Simulation summary

Compound; Space group; Case; measured; Method; Remark; Result
tetragonal Cu2Ge2U; I4/mmm; -; band gap 0 eV (ThCr2Si2 type, a metal, no gap); DFT-HSE06; -; calculated band gap 0.00 eV
triclinic C16H10ZnN4O2; P-1; pressurized to 1 GPa; -; DD-RSH-CAM; -; calculated band gap 4.50 eV
orthorhombic CHfTi2; Cmmm; -; -; DFT-r2SCAN; -; volume per atom 15.6 Å3/atom
orthorhombic GeSeTe; Immm; pressurized to 4.5 GPa; -; r²SCAN+D3(BJ); -; electronic density of states near the Fermi level (within about 0.2 eV) 0.210 states/eV per atom
β-PbO; Pbcm; +0.8% uniaxial strain along [001]; unstrained PbO (massicot, Pbcm): refractive index 2.51 (at 589 nm); HSE06+BSE; -; refractive index at 589 nm including excitonic effects 2.836
monoclinic Ag2HgSSnTe3; Cm; -; -; DFT-PBEsol; -; volume per atom 30.3 Å3/atom
LiMgPtAs; F-43m; -; -; MACE-MPA-0 (machine-learned potential); -; lowest ω_opt(Γ) (< 0 if imaginary) 92.31 cm^-1
tetragonal Bi2Rb2Sc2Te; I4/mmm; -; -; optB88-vdW; -; calculated band gap 0.00 eV
TeI4; I41/amd; -; -; DFT (LDA); -; me* 1.31 mₑ
La2FeIr4Pb3; P-4m2; -; -; DFT-PBEsol; -; total magnetic moment per atom 0.30 μB per atom
cubic CsLaNaO6Ru; F-43m; -; -; MACE-MPA-0 (machine-learned potential); without LO-TO splitting; maximum zone-center phonon frequency (no LO-TO splitting) 706 cm^-1
monoclinic BCuSSe; Cc; (100) plane strained biaxially by +0.8%; -; DFT-PBEsol; -; "hole eff. mass (directional harmonic avg.) 0.356 mₑ; median energy of optical excitations 4.789 eV; strain energy 1.329 meV per atom; average of the two in-plane principal stresses (tension taken as positive) 1.821 GPa"
tetragonal Mg4RbSb3; P4/mmm; -; -; PET-OMAD-S+D3(BJ) (machine-learned potential); -; ΔEf -0.47 eV per atom
tetragonal NbPd12Sb2Zr; I4/mmm; +1.6% uniaxial strain parallel to [100]; -; PET-OMat-S (machine-learned potential); -; "strain energy 1.169 meV per atom; uniaxial stress (tension positive) 1.425 GPa"
tetragonal Ag4GaMg5; P4/mmm; -; -; DFT-PBEsol; -; volume per atom 17.9 Å3/atom
rhombohedral HfI2O; R3m; pressurized to 0.5 GPa; -; DFT (LDA); -; volume per atom 22.3 Å3/atom
Ba3Be3As2PH3; R3; -; -; DFT-PBEsol; doubtful: two programs disagree under PBEsol; hole eff. mass (directional harmonic avg.) 2.259 mₑ
tetragonal GaNi2Ti; P4/mmm; -; -; DFT-r2SCAN; -; "electronic density of states near the Fermi level (within about 0.2 eV) 0.737 states/eV per atom; average Fermi velocity 2.914 10⁵ m/s"
Ir3Co4; Immm; at 3 GPa; -; DFT (LDA); -; total magnetic moment per atom 0.36 μB per atom
tetragonal GeLi2Te4Zn; I-42m; -; -; SevenNet-l3i5 (machine-learned potential); -; bulk modulus B0 27 GPa
tetragonal CoNi8; I4/mmm; -; -; DFT (LDA); -; calculated band gap 0.00 eV
Sc2W; I4/mmm; -; -; DFT-r2SCAN; -; volume per atom 21.2 Å3/atom
ZnSnH6; R-3; -; -; PET-MAD-S 1.6 (machine-learned potential); doubtful; "isotropic shear modulus μ (Hill approximation) 30.43 GPa; E_VRH 77.04 GPa; C11 93.26 GPa; C12 30.81 GPa; C13 40.63 GPa; C33 83.05 GPa"
rhombohedral CoFe4In2; R-3m; -; -; SCAN+rVV10; -; total magnetic moment per atom 1.63 μB per atom